Computed values

intermetallic Ti4CrIn3 [P4/mmm] by r2SCAN => net moment 0.05 μB/atom
ZrNi4Al [F-43m] by r2SCAN => absorption of a small sphere in water (400 to 700 nm) 14 μm²/μm³, absorption of a small sphere in water (700 to 1350 nm) 4.4 μm²/μm³
calcium aluminum sulfide (CaAl2S4) [Fddd] by r2SCAN => electrons per atom (filled shells, Al 3p) 1.6, electrons per atom (filled shells, S 3p) 4.9, band centre from the valence band top (filled shells, S 3p) -1.88 eV
rubidium potassium mercury chloride (RbKHgCl4) [P21/m] by r2SCAN+rVV10 => field gradient Vzz (Rb) -1.91 ×10²¹ V/m², field gradient's asymmetry (Rb) 0.37, quadrupole coupling size (Rb) 6.17 MHz, highest NQR line (Rb) 3.15 MHz, field gradient Vzz (K) -1.05 ×10²¹ V/m², field gradient's asymmetry (K) 0.70